Calculated properties

Ge (Fd-3m) with P on 1.56% of the Ge sites (6.8×10²⁰ cm⁻³), periodic array of neutral dopants, at the undoped r2SCAN lattice, no spin-orbit coupling, conduction band edge taken at L / LAK on r2SCAN geometries (remark: not checked against measurements) / shift on doping of the lowest level into which the conduction band edge splits: -0.318 eV / spectral weight of the lowest level into which the conduction band edge splits: 16 % / shift on doping of the second-lowest level into which the conduction band edge splits: -0.062 eV / spectral weight of the second-lowest level into which the conduction band edge splits: 72 % / shift on doping of the third-lowest level into which the conduction band edge splits: 0.003 eV / spectral weight of the third-lowest level into which the conduction band edge splits: 8 %
a single Ru adatom on one layer of pseudomorphic Pd on W(110) / GGA-PBEsol (remark: not checked against measurements; the added element's arrangement is assumed) / hopping diffusion barrier in the easiest direction: 0.522 eV
Σ5 (001) twist grain boundary in bcc Ta / RPBE (remark: the same calculation in r2SCAN missed its lab check) / grain boundary energy: 1.132 J/m²
the aqueous equilibrium [Ti(H2O)6]³⁺ + NH3 ⇌ [Ti(NH3)(H2O)5]³⁺ + H2O / ωB97M-V/C-PCM//B3LYP-D4 with no outer waters (remark: the same calculation in ωB97M-V/SMD missed its lab check) / log10 of the binding constant at 25 °C: 5.4
Mo(110) (clean surface), MoCl5 adsorbed on a full inhibitor layer of hexafluoroacetylacetone (enol) (bound by Hhfac → C5HO2F6* + ½ H2; 2.6 per nm²), slab cell with a surface area of 1.54 nm² / r2SCAN+rVV10 (remark: the adsorbed precursor has a lower state, perhaps behind a barrier) / shortest distance from the molecule's Cl to an inhibitor's F: 3.13 Å / height of the precursor's Mo above the undisturbed layer's top heavy atom: 1.9 Å / net Bader charge of the adsorbed molecule: -0.27 e
amorphous 2:1:2 indium-gallium-zinc oxide, Ga atom (bonded to 4 O; 3.62 Å from the defect) at an O vacancy (charge 0; the missing O was bonded to 1 In and 3 Zn; nearest metals Zn at 1.5 Å, Zn at 1.6 Å, In at 2.0 Å, Zn at 3.1 Å and Ga at 3.6 Å) / LAK on r2SCAN geometries (remark: such values missed their lab check; a learned potential made the glass) / quadrupole coupling C_Q of ⁷¹Ga: -11.6 MHz
thermal ALD of CoSi2 on Si-terminated CoSi2(111) from Co(CO)3(NO), then SiH3Cl, doses: 10 Pa for 2 s then 100 Pa for 10 s, with 5 s purges / a mean-field microkinetic model on RPBE//rev-vdW-DF2 (worse than guessing on published processes) (remark: this model missed its lab check; the model has no sink for the precursor's carbon, so any that stays limits growth; saturation is unsure, as dense layers rebuild the surface; no growth of CoSi2; that may be false, as this functional puts deposition too far uphill) / net Co growth per cycle (100 °C): 0.00 atoms/nm² / net Si growth per cycle (100 °C): 0.00 atoms/nm² / net Co growth per cycle (200 °C): 0.00 atoms/nm² / net Si growth per cycle (200 °C): 0.00 atoms/nm² / net Co growth per cycle (400 °C): 0.00 atoms/nm² / net Si growth per cycle (400 °C): 0.00 atoms/nm²
rocksalt Al0.67Sc0.33N co-doped with 8.33% Ca on the cation sublattice and 8.33% O on the anion sublattice, zero pressure, one Al28Sc16Ca4N44O4 SQS / HSE06 on r2SCAN+rVV10 geometries (remark: the same calculation in r2SCAN+rVV10 missed its lab check) / energy relative to the wurtzite phase: 146.4 meV per formula unit
Si(110), with one F on each top Si atom, etch step (*Si)SiF3 + HF(g) → *SiH + SiF4(g) (HF breaking the last Si-Si back bond; once the site has reacted with 2 F2), 1.25 nm² cell / HSE06-D3(BJ)//r2SCAN+rVV10 with a CCSD(T) cluster correction (remark: not checked against measurements) / adsorption energy before reaction (negative if bound): -0.17 eV
Zr(N(CH3)2)3 adsorbed on Si-terminated ZrSi2(021) (axes c < a < b) / RPBE//rev-vdW-DF2 (remark: the same calculation in rev-vdW-DF2 missed its lab check) / formation energy (against Zr(s), CH4(g), NH3(g) and H2(g)): 5.27 eV
amorphous 4:2:3 indium-gallium-zinc oxide, O atom (bonded to 1 In and 2 Zn at 1.89 to 2.02 Å), quenched sample no. 1, free of defects / r2SCAN with semicore states (remark: such values missed their lab check; a learned potential made the glass) / quadrupole coupling C_Q of ¹⁷O: 4.73 MHz
B-O bond-breaking step in the etching of borosilicate glass by aqueous HF + H3O⁺ (cluster model B(OH)F-OSi(OH)3), explicit solvation by 3 extra waters, 1 molar etchant in preassociated form, associative channel, distinct from the lowest channel identified / LC-ωPBE-D3(BJ)/SMD//B3LYP-D4 (remark: this method missed its lab check; rough, as a constrained structure stands in for a saddle) / Gibbs energy barrier at 25 °C (largest rise from the reactants or any minimum reached first): 51.6 kJ/mol
bare Pnma-NiSi(010) (shortest cell edge along b), surface Ni atom (bonded to 4 Si, and to Cl of the adsorbate; 0.2 Å above the adsorbate-free surface's top heavy atom) beside intact adsorbed SiH3Cl, coverage = 0.89/nm2 / PBEsol ΔSCF on r2SCAN+rVV10 geometries (remark: its lab check passed, but had no case like this; the thin slab distorts; the surface is metastable, as it has a lower form; partly dissociated, with a bond stretched by over 18%; its calibration, in a metal, may not carry over; at best metastable, as a reacted form is lower) / core-level Ni 2p3/2 binding energy (from the Fermi level, calibrated to one measured line): 852.88 eV
reaction Ru(C6H6)(chd)* → Ru(cyclo[CCHCHCHCHCH])(chd)* + H* on Ru(0001) precovered with 7.5 O per nm², 1.59 nm² cell, chd: 1,3-cyclohexadiene / rev-vdW-DF2 (remark: the barrier may be too high, as the path starts above the reactants' lowest state) / C-H distance in the transition state (breaking bond): 1.60 Å / magnitude of the transition state's imaginary frequency (rigid slab): 765 cm-1 / net Bader charge on the adsorbate in the transition state: 0.09 e / zero-point correction to the forward barrier: -0.17 eV
Ni2Al3 (P-3m1, trigonal), vacancy-mediated Ni self-diffusion jump, d = 2.72 Å, Δ(x, y, z) = (0.33, 0.67, -0.29) in fractional coordinates / r²SCAN (remark: not checked against measurements) / energy barrier: 2.74 eV
Rh (Fm-3m, cubic), Re substituting for Rh at the unstable stacking fault for 1/6[11-2] slip on (111) / r²SCAN (remark: not checked against measurements) / segregation energy (on the site nearest the fault plane, negative if bound): 0.102 eV / segregation energy (on the lowest site near the fault, negative if bound): -0.106 eV / change in the fault energy per 1% of sites (estimated for a dilute random solution): -0.4 mJ/m²
H2S adsorbed on hydroxylated MgO(111), with 13.1 bridging OH per nm², not dissociated, surface concentration 1.09E14 cm-2 / r2SCAN+rVV10 / net Bader charge on the adsorbate: -0.06 e / vacuum level shift on adsorption: 0.83 eV
aqueous-phase reaction of HCl with GeH2(GeH3)–OH (germanium cluster model) that breaks the Ge–O bond, associative reaction path, 1 M etchant as a preformed complex, 3 added explicit waters / LC-ωPBE-D3(BJ)/SMD//B3LYP-D4 (remark: this method missed its lab check) / Gibbs energy barrier at 25 °C (largest rise from the reactants or any minimum reached first): 23.4 kJ/mol / log10 of the Eyring rate per bond in s⁻¹ (25 °C, 1 mol/L of preassociated etchant): 8.7
SiI3OH adsorbed on Si-terminated hexagonal MoSi2(10-11) / detailed balance with unit sticking on rev-vdW-DF2 (remark: this method missed its lab check on binding energies) / log10 of the desorption rate constant in s⁻¹ (200 °C): 10.0 / log10 of the desorption rate constant in s⁻¹ (300 °C): 11.4 / log10 of the desorption rate constant in s⁻¹ (400 °C): 12.3
amorphous InGaZnO4 cooled from the melt at 3 K/ps, O atom (bonded to 2 In, 1 Ga and 1 Zn at 1.88 to 2.32 Å), quenched sample no. 5, free of defects / r²SCAN (remark: such values missed their lab check; a learned potential made the glass; the sign means little, as η is near 1) / quadrupole coupling C_Q of ¹⁷O: -3.53 MHz / field-gradient asymmetry η: 0.90
unsupported ultrathin film of alpha-phase Al2O3 (corundum, R-3c) consisting of 12 cation layers parallel to (0001), hkl relative to a 4.8 Å × 4.8 Å × 13.0 Å cell, unpassivated / r2SCAN+rVV10 (remark: not checked against measurements) / effective coordination number in cation layer 1 (counted from the surface, mean of both faces): 4.3 / effective coordination number in cation layer 2 (counted from the surface, mean of both faces): 5.9 / effective coordination number in cation layer 3 (counted from the surface, mean of both faces): 5.8 / effective coordination number in cation layer 4 (counted from the surface, mean of both faces): 5.8 / effective coordination number in cation layer 5 (counted from the surface, mean of both faces): 5.8 / effective coordination number in cation layer 6 (counted from the surface, mean of both faces): 5.8
cubic InP (F-43m, cubic), Ti-for-In substitution (Ti_In) / DD-RSH-CAM / distance from the Ti atom to its nearest neighbour, P (charge +1): 2.40 Å / displacement of the Ti atom from the lattice site (charge +1): 0.06 Å / distance from the Ti atom to its nearest neighbour, P (charge 0): 2.47 Å / displacement of the Ti atom from the lattice site (charge 0): 0.07 Å
wurtzite GaN co-doped with Ca (25% of cation sites) and Si (25% of cation sites), no applied stress, one quasirandom Ga24Ca12Si12N48 supercell, lowest-energy route found for polarity inversion of 48 f.u., path unconstrained / HSE06 on r2SCAN+rVV10 geometries (remark: not checked against measurements) / switching barrier: 51.9 meV per formula unit
indium gallium oxide (amorphous, 1 In per 1 Ga), Ga atom (with a share of the trapped electrons; neighbours O at 1.86, 1.88 and 2.01 Å; nearest metal In at 2.70 Å; 1.6 Å from the defect) at an O vacancy (charge 0; the missing O was bonded to 1 In and 2 Ga; nearest metals Ga at 1.6 Å, In at 1.6 Å, Ga at 2.7 Å, Ga at 3.0 Å and In at 3.2 Å) / LAK on r2SCAN geometries (remark: such values missed their lab check; a learned potential made the glass) / quadrupole coupling C_Q of ⁷¹Ga: -23.4 MHz / field-gradient asymmetry η: 0.77